Computed values

bare monoclinic-phase ZrO₂ (-111) substrate, N atom (bonded to 2 C and Ti, and to Zr of the surface; one of 2 alike) of intact adsorbed Ti(NMe2)4, coverage 0.75 × 10¹⁴ cm⁻² by PBEsol ΔSCF on r2SCAN+rVV10 geometries (remark: its lab check passed, but had no case like this) -> core-level N 1s binding energy (from the vacuum level of the adsorbate-free surface, calibrated to one measured line) 402.82 eV
bare (10-10) β-Si₃N₄, surface N atom (bonded to 3 Si; 2.1 Å below the adsorbate-free surface's top heavy atom) beside reacted AlMe3 (split into CH3Al (on N) and 2 × CH3 (on Si)), coverage 0.76 × 10¹⁴ cm⁻² by r2SCAN ΔSCF on r2SCAN+rVV10 geometries (remark: its lab check passed, but had no case like this; other products may be lower) -> core-level N 1s binding energy (from the vacuum level of the adsorbate-free surface, calibrated to one measured line) 402.76 eV, core-level N 1s binding-energy shift (relative to the substrate's own line) -0.76 eV, initial-state part of the N 1s shift (relative to the substrate's own line) -0.72 eV, final-state (screening) part of the N 1s shift (relative to the substrate's own line) -0.04 eV
clean (10-10) surface of AlN, N atom (in H3N2; bonded to 2 H and N, and to Al of the surface; donating an H bond to N) of the adsorbed product of the step N2H4 → NHNH2* + H* (N2H4 dissociates at a bond to H), coverage 1.08 × 10¹⁴ cm⁻² by r2SCAN ΔSCF on r2SCAN+rVV10 geometries (remark: its lab check passed, but had no case like this; the product may have lower forms) -> core-level N 1s binding energy (from the vacuum level of the adsorbate-free surface, calibrated to one measured line) 405.73 eV, core-level N 1s binding-energy shift (relative to the substrate's own line) 4.62 eV, initial-state part of the N 1s shift (relative to the substrate's own line) 3.40 eV, final-state (screening) part of the N 1s shift (relative to the substrate's own line) 1.22 eV
bare GaAs(110), N atom (in NH2; bonded to 2 H, and to Ga of the surface) of the adsorbed product of the step NH3 → NH2* + H* (NH3 dissociates at a bond to H), coverage 0.74 per nm² by PBEsol ΔSCF on r2SCAN+rVV10 geometries (remark: its lab check passed, but had no case like this; the product may have lower forms) -> core-level N 1s binding energy (from the vacuum level of the adsorbate-free surface, calibrated to one measured line) 401.94 eV